Computed values

Formula, System, Theory, Remark, Result
amorphous In-Zn oxide (In:Zn = 1:5), "O atom (bonded to 1 In and 3 Zn; 3.43 Å from the defect) at interstitial H (charge -1; as H on metal; nearest metals Zn at 1.6 Å, Zn at 1.7 Å, Zn at 2.7 Å, Zn at 2.8 Å and In at 2.8 Å)", r2SCAN, such values missed their lab check; a learned potential made the glass; usually not the lowest form at this charge, quadrupole coupling C_Q of ¹⁷O 2.98 MHz; field-gradient asymmetry η 0.79
SiCl2SiCl3 on the Si-terminated (111) surface of C54-phase TiSi2, -, rev-vdW-DF2, -, net Bader charge on the adsorbate -0.55 e; work function change on adsorption (one adsorbate per 1.36 nm²) 0.69 eV; highest harmonic wavenumber of the adsorbate 556 cm-1
neutral F atom interacting with a neutral Ge atom in vacuum, "state: lowest found, energy reference: free atoms", scalar-relativistic PBE0, not checked against measurements, interaction energy (0.15 Å apart) 9670.1 eV; interaction energy (0.2 Å apart) 5527.9 eV; interaction energy (0.25 Å apart) 3523.7 eV; interaction energy (0.3 Å apart) 2347.7 eV; interaction energy (0.35 Å apart) 1583.4 eV; interaction energy (0.4 Å apart) 1098.1 eV
InGaZnO4 in the amorphous phase, "Zn atom (bonded to 4 O; 3.76 Å from the defect) at an O vacancy holding two H (charge +2; as one H on metal and a hydroxyl; the missing O was bonded to 3 In and 1 Ga; nearest metals In at 2.1 Å, In at 2.2 Å, Ga at 2.3 Å, In at 2.4 Å and Ga at 3.4 Å)", r2SCAN, "not checked against measurements; a learned potential made the glass; without the cell's charged background, about 0.2 eV higher per unit of positive charge; with the core hole its sign may differ", initial-state Zn 1s binding-energy shift (relative to its element's mean in the defect-free film) -0.16 eV; initial-state Zn 1s binding-energy shift (relative to the same atom without the defect) -0.08 eV